Calculated properties

A Ga atom (in C2H6Ga; bonded to 2 C, and to 2 O of the surface) of the adsorbed product of the step GaMe3 → GaMe2* + Me* on bare wurtzite ZnO(10-10) (coverage 0.75 per nm²) was studied in PBEsol ΔSCF on r2SCAN+rVV10 geometries (remark: not checked against measurements; the product may have lower forms), where its Ga 2p3/2 binding energy shift relative to Ga bonded to 3 C in gas-phase trimethylgallium equals -0.91 eV.

The metal atom (of those within 4 Å) whose 1s level changes most at interstitial H (charge +1) in amorphous gallium zinc oxide with an atomic Ga:Zn ratio of 5:1 was studied in r2SCAN ΔSCF (remark: not checked against measurements; a learned potential made the glass; without the cell's charged background, about 0.2 eV higher per unit of positive charge; some sites include a lasting rearrangement of the glass), where its mean shift in Ga 2p core-electron binding energy (ΔCEBE) across 22 sites where the atom is gallium, measured from that element's average in the defect-free film equals 0.31 eV, its minimum Ga 2p core-level shift (CLS) across 22 Ga sites, referenced to the mean Ga binding energy in the defect-free film equals -0.23 eV, its Ga 2p core-level shift (CLS) from the mean Ga 2p BE of the defect-free film, maximum across the 22 sites that are Ga equals 0.69 eV, its mean Ga 2p core-level binding-energy shift over the 16 sites bonded to 4 O (relative to the Ga mean in the defect-free film) equals 0.37 eV, its mean Ga 2p core-level binding-energy shift over the 5 sites bonded to 5 O (relative to the Ga mean in the defect-free film) equals 0.18 eV and its mean shift in Zn 2p core-electron binding energy (ΔCEBE) across 11 sites where the atom is zinc, measured from that element's average in the defect-free film equals 0.23 eV.

the elementary step SiFI* → SiI* + F* at the Si/Ti-terminated (0001) surface of Ti$_{5}$Si$_{3}$ was studied in rev-vdW-DF2 (remark: not checked against measurements; the program warned about an electronic state), where its ΔE$_{rxn}$ (species adsorbed separately) equals -0.76 eV.

[Au(NH$_{2}$OH)$_{2}$]⁺(aq) (linear, singlet, ligand bound by 2 amine N, protonated at O on N ×2; ligand, in any protonation state: hydroxylamine) was studied in ωB97M-V/SMD//B3LYP-D4 with 12 explicit outer waters, where its total outer-water charge (IAO) equals 0.27 e.

Within HSE06 on r2SCAN geometries, an O atom (bonded to 2 In and 2 Zn; 3.52 Å from the defect) at an O vacancy holding one H (charge -1; as H on metal; the missing O was bonded to 2 In and 1 Zn; nearest metals In at 1.4 Å, In at 2.0 Å, Zn at 3.1 Å, Zn at 3.2 Å and In at 3.7 Å) in amorphous indium zinc oxide with an atomic In:Zn ratio of 2:1 (remark: such values missed their lab check; a learned potential made the glass; metals trap two of the electrons, and in HSE06 such forms are almost never as stable as charge +1; includes a lasting rearrangement of the glass; the sign means little, as η is near 1) is found to have a ¹⁷O quadrupolar coupling constant C_Q of 2.10 MHz.

Within r2SCAN, the point defect Co$_{\mathrm{i}}$ in HZO (HfZrO$_{4}$) (P$\bar{1}$, no. 2) (ordered alloy) (remark: this charge state isn't settled) is found to have a d$_{NN}$(Co–O) at q = +1 of 2.00 angstrom.

Within CCSD(T)//ωB97X-D3(BJ), the oxidative addition Pt(CH$_{3}$)$_{2}$(g) + H$_{2}$S(g) → PtH(CH$_{3}$)$_{2}$(SH)(g) (remark: the same calculation in ωB97M-V missed its lab check on activation energies; its basis overbinds saddles with such heavy atoms, so the barrier is probably too low) is found to have an enthalpy barrier at 298 K with respect to the free reactants on the singlet potential energy surface of -46.0 kJ/mol.

Within PBEsol ΔSCF on r2SCAN geometries, the (In$_{\mathrm{Ga}}$–Zn$_{\mathrm{Ga}}$) defect complex in beta-gallium oxide (charge -1, on the Ga site with 6 O at 1.94 to 2.07 Å, atom: In with 6 O at 2.09 to 2.21 Å, part of the defect) (remark: such values missed their lab check, which had only other elements) is found to have a ΔE$_{B}$(In 3d) relative to In_Ga (q = 0) of -0.44 eV.

gaseous Ni(thd)2(C7H18N2) (C7H18N2 has SMILES CN(C)CCCN(C)C) (from the P21/c crystal, 4 f.u. per primitive cell, disorder replaced by an ordered model) was studied in rev-vdW-DF2, where its electric dipole moment equals 2.68 D, its ⟨Ni–O⟩ equals 2.008 angstrom and its ⟨Ni–N⟩ equals 2.226 angstrom.

HI(ads) → H(ads) + I(ads) on Al/Rh-terminated RhAl(110) with a preadsorbed I coverage of 4.9 nm⁻² (in-plane cell area 1.01 nm²) was studied in rev-vdW-DF2 (remark: this method missed its lab check on clean surfaces' barriers; a lower path, on which other bonds change too, may exist; it binds differently on the clean surface; the clean surface's value is doubtful), where its ΔΔE_TS (covered − clean, each vs. gas phase) equals 0.70 eV.

A surface Zn atom (bonded to 2 S, and to O of the adsorbate; 0.4 Å below the adsorbate-free surface's top heavy atom; one of 2 alike) beside reacted O3 (split into 3 × O (on S and Zn)) on bare zinc-blende ZnS(110) (adsorption density 0.82 nm⁻²) was studied in PBEsol ΔSCF on r2SCAN+rVV10 geometries (remark: its lab check passed, but had no case like this; its calibration, in a metal, may not carry over; other products may be lower), where its E$_{B}$(Zn 2p3/2) (adsorbate-free surface E$_{vac}$ = 0, calibrated to one experimental line) equals 1027.26 eV.

the reaction SiI2* → SiI* + I* on Co/Si-terminated CoSi2(110) was studied in harmonic transition-state theory on rev-vdW-DF2 (remark: this method missed its lab check on barriers; an adsorbate has partly split), where its 200 °C forward rate constant, log10(k/s⁻¹) equals 9.5, its 300 °C forward rate constant, log10(k/s⁻¹) equals 10.0 and its 400 °C forward rate constant, log10(k/s⁻¹) equals 10.4.